## R8 Ge
GFN1-xTB (tight binding) results
G$_{VRH}$: 34.20 GPa
VRH-averaged elastic modulus E: 86.18 GPa
C$_{11}$: 113.4 GPa
C$_{12}$: 41.16 GPa
C$_{13}$: 36.27 GPa
C$_{33}$: 88.80 GPa
experimental value: Ge (Fd-3m): shear modulus = 52 GPa (300 K), Young's modulus = 132 GPa

## TiSiO4 (I-4)
GGA-PBE results
G$_{VRH}$: 25.38 GPa
VRH-averaged elastic modulus E: 69.64 GPa
C$_{11}$: 128.8 GPa
C$_{12}$: 60.56 GPa
C$_{13}$: 80.41 GPa

## Fe$_2$PtNi$_9$ (P4/mmm)
MACE-MPA-0 (machine-learned potential) results
G$_{VRH}$: 97.31 GPa
VRH-averaged elastic modulus E: 253.2 GPa
C$_{11}$: 293.1 GPa
C$_{12}$: 172.3 GPa
C$_{13}$: 168.7 GPa
C$_{33}$: 303.7 GPa

## Sc$_2$InBiO$_6$ (Cm)
SevenNet-0 (machine-learned potential) results
G$_{VRH}$: 39.66 GPa
VRH-averaged elastic modulus E: 106.4 GPa
Poisson's ratio (Hill): 0.342
polycrystalline P-wave velocity: 5.053 km/s
transverse acoustic velocity v$_T$ in polycrystalline form: 2.477 km/s
Θ$_D$ (elastic): 351.4 K

## ZnAl2S2Se2 (Cmm2)
LDA results
G$_{VRH}$: 31.06 GPa
VRH-averaged elastic modulus E: 78.73 GPa
Poisson's ratio (Hill): 0.268
polycrystalline P-wave velocity: 5.056 km/s
transverse acoustic velocity v$_T$ in polycrystalline form: 2.848 km/s

## Ta5TiC3N3 (Imm2)
PET-OMat-S (machine-learned potential) results
G$_{VRH}$: 152.0 GPa
VRH-averaged elastic modulus E: 385.0 GPa
Poisson's ratio (Hill): 0.267
polycrystalline P-wave velocity: 6.280 km/s
transverse acoustic velocity v$_T$ in polycrystalline form: 3.543 km/s
Θ$_D$ (elastic): 515.7 K

## Ga5AlP4As2 (P3m1)
GFN1-xTB (tight binding) results
G$_{VRH}$: 27.55 GPa
VRH-averaged elastic modulus E: 71.29 GPa
C$_{11}$: 84.83 GPa
C$_{12}$: 38.14 GPa
C$_{13}$: 34.81 GPa
C$_{33}$: 144.8 GPa

## LaMnCuIr2As12 (P-1, #2)
SevenNet-0 (machine-learned potential) results
G$_{VRH}$: 29.01 GPa
VRH-averaged elastic modulus E: 79.95 GPa